When Bi₂O₃ (Fdd2) is calculated with r²SCAN, the calculated direct band gap is 2.89 eV. In the lab, Bi2O3 (β, tetragonal, P-421c) shows a band gap of 2.58 eV.
When CrRh₃O₆ (P2₁/c) is calculated with r2SCAN+U, the enthalpy of formation is -1.3 eV per atom.
We ran r2SCAN+U on FeIn₂Al₂O₆N (P6₃mc) and found that its maximum atomic magnetic moment μ_max is 3.65 μ_B, its Js is 0.00 T and its energetic preference for ferromagnetism over the lowest-lying alternative ordering is -400 meV per magnetic atom.
When the (20-1) surface of MnCoSi2 (P21) is calculated with r²SCAN, the surface formation energy is 1.8 J m-2.
When ErVGe (P4/nmm) is calculated with r²SCAN, the ρ_calc is 8.54 g cm⁻³, the formation energy with respect to competing phases is 48 meV per atom and the D(EF) is 0.42 per eV per atom.
When FeGa₃O₆ (C2/c) is calculated with r2SCAN+rVV10, the net spin moment is 0.0 μB per atom.
When FeOsO₄ (P4̄2₁m) is calculated with r2SCAN+U, the maximum atomic magnetic moment μ_max is 3.91 μ_B, the Js is 0.00 T and the energetic preference for ferromagnetism over the lowest-lying alternative ordering is -82 meV per magnetic atom.
When TiVRu4Ge2 (R-3m) is calculated with r²SCAN, the frequency of the softest optical mode at the Brillouin-zone center is 148 cm^-1 and the highest Γ-point phonon frequency without LO–TO splitting is 286 cm^-1.
We ran r2SCAN+rVV10 on CdIn₂SnAs₄ (I4̄) and found that its net spin moment is 0.0 μB per atom.
When the (0001) surface plane of Zr₃Ag₂B₄ (R3̄m) is calculated with r²SCAN, the work function φ is 3.4 eV.
When Zn2PN3 (Cmc21) is calculated with r²SCAN, the modulus of rigidity (G) is 105 GPa and the E is 266 GPa.
When RbCuFe₂Se₄ (P3₁) is calculated with HSEsol, the enthalpy of formation is -0.6 eV per atom.
When Mn3Ir (Cmcm) is calculated with r²SCAN, the ρ_calc is 10.56 g cm⁻³, the formation energy with respect to competing phases is 9 meV per atom, the energy of cohesion is 4.56 eV per atom and the D(EF) is 0.43 per eV per atom. Measurements on Mn3Ir (L12 (AuCu3 type), Pm-3m) find a density of 11070 kg/m³.
When MgGeO₃ (Cc) is calculated with r²SCAN, the high-frequency dielectric constant ε∞ (r2SCAN) is 2.66.
We ran G0W0 from r2SCAN on ZnGe(NH₃)₂S₃ (R3) (start: r²SCAN) and found that its min. Eg^dir (G0W0, r2SCAN start) is 4.81 eV and its difference between the direct and fundamental band gaps (G0W0 from r2SCAN) is 0.00 eV.
When ReMnGe₂ (P2₁) is calculated with r²SCAN, the average volume per atom is 15 Å³/atom.
When NaMn6O8(PO4) (I41/acd) (transition: Curie) is calculated with r2SCAN+U fit to orders, Monte Carlo, the TC from Jij fitted to energies of spin configurations is 213 K.
When Ni₂Al₂O₅ (C2/m) is calculated with r2SCAN+U, the ρ_calc is 5.00 g cm⁻³ and the formation energy with respect to competing phases is 37 meV per atom.
We ran r²SCAN on Fe₃Al₂B₂ (Cmmm) and found that its enthalpy of formation is -0.3 eV per atom.
When V2PdZn (P4/mmm) is calculated with PBEsol, the average volume per atom is 13 Å³/atom.
We ran r²SCAN on Mg₂FeZnGe₂ (P4/nmm) and found that its net spin moment is 0.0 μB per atom.
When Ta(BF4)F4 (I-42m) is calculated with r2SCAN+rVV10, the calculated direct band gap is 5.69 eV.
When the (112̄) surface plane of Tl₄Sb₄TeS₇ (P1) is calculated with r2SCAN+rVV10, the surface formation energy is 0.3 J m-2.
We ran PBEsol+DMFT at 600 K with a fixed double counting, paramagnetic on Ti₇CrAl₂₄ (P4/mmm) (double counting: fixed, bands: pbesol, kelvin: 600) and found that its PM-state E_gap (DMFT) is 0.0 eV, its DMFT quasiparticle mass enhancement m*/mb is 1.27, its electronic specific heat coefficient γ per formula unit from dynamical mean-field theory is 41.1 mJ/(mol K²), its DMFT persistent local moment is 0.91 μ_B and its DMFT instantaneous local magnetic moment is 2.29 μ_B.